Simulation summary

| formula | space group | system | method | remark | result |
|---|---|---|---|---|---|
| initially bare Nb(110), after adsorbing 4.3 H per nm² | - | 0.92 nm² cell | r2SCAN+rVV10 | this method missed its lab check on level shifts | electron work function 4.55 eV; work-function difference, modified minus unmodified surface -0.14 eV |
| TaC | Fm-3m | free-standing 0.76 nm diameter [100] nanowire, 18 atoms per repeat, as Ta9C9 | PBEsol on rescaled r2SCAN geometries | this method missed its lab check on elements' work functions | Φ 3.65 eV |
| TiAl | P4/mmm | free-standing 1.27 nm thick (110) film, indices of the four-atom cell, 9 atomic layers, both faces Al-terminated | RPBE on rescaled r2SCAN geometries | this method missed its lab check on elements' work functions | Φ 4.05 eV |
| TiSi₂ | Cmcm, No. 63 | isolated 0.8 nm thick (110) slab, 14-layer slab, Si-terminated on both sides, outermost Si–Si interlayer spacing 0.40 Å before relaxation | DFT-r2SCAN | this method missed its lab check on elements' work functions | Φ 5.14 eV |
| Pt2Al3 | P-3m1 | free-standing 1.25 nm diameter [0001] nanowire, 40 atoms per repeat, as Al24Pt16 | PBEsol on rescaled r2SCAN geometries | this method missed its lab check on elements' work functions | Φ 4.59 eV |
| an adlayer of atomic O on Al/Ru-terminated RuAl(110) | - | 1.01 nm² cell | rev-vdW-DF2 | the surface itself rearranges; at best metastable in rev-vdW-DF2; may be far too high, as forms that rebuild the surface were set aside | Φ(θ = 15.8 nm⁻²) 5.74 eV; average net Bader charge on each adsorbate at 15.8 nm^-2 -1.38 e |
| an adlayer of HCOO on Rh(100) | - | 1.16 nm² cell | rev-vdW-DF2 | - | Φ(θ = 8.6 nm⁻²) 6.02 eV; average net Bader charge on each adsorbate at 8.6 nm^-2 -0.46 e; Φ(θ = 10.3 nm⁻²) 7.14 eV; average net Bader charge on each adsorbate at 10.3 nm^-2 -0.43 e |
| Ni₂Al₃ | P3̄m1, No. 164 | isolated [21̄1̄0] nanowire with a diameter of 0.66 nm, made, 10 atoms per unit cell, composition Al₆Ni₄ | RPBE on rescaled r2SCAN geometries | this method missed its lab check on elements' work functions | Φ 4.17 eV |